Simulation summary

formula	system	functional	remark	log10 of the reaction probability per collision from the gas (300 °C, if the layer doesn't block it)
reaction Ir(CH2CHCHCH2)(Cp)* → Ir(CH2CHCCH2)(Cp)* + H* on Ir(111) precovered with 5.6 CO per nm²	lateral cell area: 1.61 nm²	harmonic transition-state theory on optB88-vdW//rev-vdW-DF2	the same calculation in rev-vdW-DF2 missed its lab check on clean surfaces' barriers; the barrier may be too low, as DFT didn't follow the whole path; any barrier to entering the layer is left out; the saddle is mainly another motion than the bond's breaking; may be too fast, as any rise to the separated fragments isn't counted	0.0
reaction Ru(CH2CHCHCH2)(PhEt)* → Ru(CH2CHCCH2)(PhEt)* + H* on Ru(10-15) precovered with 1.2 PhEt per nm²	1.69 nm² cell, PhEt: ethylbenzene	harmonic transition-state theory on optB88-vdW//rev-vdW-DF2	the same calculation in rev-vdW-DF2 missed its lab check on clean surfaces' barriers; may be too fast, as any rise to the separated fragments isn't counted	0.0
MoO2I2* dissociation to MoO2I* + I* on H/Mo(321) with 10.8 H atoms/nm²	lateral cell area: 1.11 nm²	harmonic transition-state theory on rev-vdW-DF2	this method missed its lab check on clean surfaces' barriers; the layer rearranges into a higher form than its reference, and a lower one may exist; may be too fast, as any rise to the separated fragments isn't counted	0.0